First-principles data

Calculations on a lithium–titanium defect pair (Li_{i}–Ti_{Hf}) in baddeleyite-type HfO2 (spin-polarized, total moment 0 μB at charge state +1 and 1 μB at charge state 0) with r2SCAN (remark: such values missed their lab check) yield a lattice relaxation energy in charge state +1, starting from the relaxed structure of charge state 0 of 0.89 eV, a Huang–Rhys factor S for relaxation in charge state +1 from the geometry of charge state 0 of 17, an effective phonon energy at charge +1, +1/0 configuration coordinate of 44 meV, a lattice relaxation energy in charge state 0, starting from the relaxed structure of charge state +1 of 0.91 eV, a Huang–Rhys factor S for relaxation in charge state 0 from the geometry of charge state +1 of 18 and an effective phonon energy at charge 0, +1/0 configuration coordinate of 43 meV.
Calculations on N on O's site next to Zn on Ga's site in InGaZnO4 [P2/m] (with its cations ordered, on the O site with 2 Ga + 2 Zn neighbours at a mean 1.99 Å, net spin 2 μB at charge +2 and 1 μB at charge +1, in a metastable form at charge +1) with DD-r2SCAN (remark: one charge is never the lowest (negative U); such values missed their lab check) yield a lattice relaxation energy in charge state +2, starting from the relaxed structure of charge state +1 of 1.42 eV, a Huang–Rhys factor S for relaxation in charge state +2 from the geometry of charge state +1 of 41, an effective phonon energy at charge +2, +2/+1 configuration coordinate of 31 meV, a lattice relaxation energy in charge state +1, starting from the relaxed structure of charge state +2 of 1.55 eV, a Huang–Rhys factor S for relaxation in charge state +1 from the geometry of charge state +2 of 44 and an effective phonon energy at charge +1, +2/+1 configuration coordinate of 32 meV.
With DD-RSH-CAM, we obtain for a chromium-on-germanium substitution (Cr_{Ge}) in zincblende Ge0.5Si0.5 (remark: unreliable, as a larger cell changes the relaxation energy greatly; this method missed its lab check on levels) a lattice relaxation energy for hole capture by the -1 charge state of 0.22 eV.
Calculations on a rhodium-on-hafnium substitution (Rh_{Hf}) in ordered Hf0.5Zr0.5O2 [#7] (spin-polarized, total moment 1 μB at charge state 0 and 0 μB at charge state -1) with HSE06 (remark: such values missed their lab check) yield a lattice relaxation energy in charge state 0, starting from the relaxed structure of charge state -1 of 0.89 eV, a Huang–Rhys factor S for relaxation in charge state 0 from the geometry of charge state -1 of 18, an effective phonon energy at charge 0, 0/-1 configuration coordinate of 42 meV, a lattice relaxation energy in charge state -1, starting from the relaxed structure of charge state 0 of 0.92 eV, a Huang–Rhys factor S for relaxation in charge state -1 from the geometry of charge state 0 of 19 and an effective phonon energy at charge -1, 0/-1 configuration coordinate of 40 meV.